AM05 gives K2Al2SeSTe2 [C2] (remark: doubtful: it includes the strain energy of another functional's geometry) an energy of mixing ΔE_mix (reference states: KAlSTe and KAlSeTe, both in space group I212121) of -1.286 meV atom⁻¹.